[HSE03] tetragonal Ni2IrY3 (No. 123): K_0 = 98 GPa
[r2SCAN] tetragonal Pt2ScYMg (No. 119), +1.5% (001) biaxial strain: density of states N(E) averaged over approximately E_F ± 0.2 eV = 0.695 states/eV per atom, strain energy per atom = 3.690 meV/atom, mean in-plane stress (negative in compression) = 1.807 GPa